DFT results

Compound; Space group; Case; Functional; Remark; Photon energy at which the absorption coefficient reaches 1 μm⁻¹ [eV]
hexagonal Ba3(BO3)P; P63/mmc, No. 194; -; r²SCAN with independent particles and G0W0's gap, where absorption reaches 1 per μm; by direct transitions alone, 0.27 eV above the indirect gap; 3.16
2H-molybdenum(IV) sulfide; -; -; r²SCAN+D4 with independent particles and r²SCAN+D4's gap, where absorption reaches 1 per μm; by direct transitions alone, 0.68 eV above the indirect gap; 1.74
monoclinic ordered SnTe0.5Se0.5; P21/m, No. 11; gap: G0W0, wavelength: 1064, thickness: 500; r²SCAN with independent particles and G0W0's gap, where absorption reaches 1 per μm; -; 0.59
Tc5ZnGa3Si6; C2; gap: G0W0, wavelength: 589, thickness: 500; r²SCAN with independent particles and G0W0's gap, where absorption reaches 1 per μm; by direct transitions alone, 0.16 eV above the indirect gap; 0.89
monoclinic InGa2Se3; Cm, No. 8; -; r²SCAN+rVV10 with independent particles and HSE06's gap, where absorption reaches 1 per μm; -; 1.71
rhombohedral SrCd2O3; R3m, No. 160; -; r²SCAN with independent particles and r²SCAN's gap, where absorption reaches 1 per μm; by direct transitions alone, 0.34 eV above the indirect gap; 1.33
hexagonal BaThN2; P63/mmc, No. 194; -; r²SCAN+rVV10 with independent particles and HSE06's gap, where absorption reaches 1 per μm; by direct transitions alone, 0.31 eV above the indirect gap; 1.54
rhombohedral Na3AuTe2; R-3c, No. 167; gap: own, wavelength: 589, thickness: 500; r²SCAN+rVV10 with independent particles and r²SCAN+rVV10's gap, where absorption reaches 1 per μm; by direct transitions alone, 0.35 eV above the indirect gap; 2.71
orthorhombic Li3AlAs2; Ibam, No. 72; -; r²SCAN with independent particles and HSE06's gap, where absorption reaches 1 per μm; by direct transitions alone, 0.76 eV above the indirect gap; 2.46
rhombohedral K3Au3BiSb; R3m, No. 160; -; r²SCAN+rVV10 with independent particles and r²SCAN+rVV10's gap, where absorption reaches 1 per μm; -; 1.08
CdAlSbS; R3m; -; r²SCAN+rVV10 with independent particles and HSE06's gap, where absorption reaches 1 per μm; 1.01 eV above the gap; 2.06
Hg3SnF6; C2/m; -; r²SCAN with independent particles and HSE06's gap, where absorption reaches 1 per μm; by direct transitions alone, 0.36 eV above the indirect gap; 3.18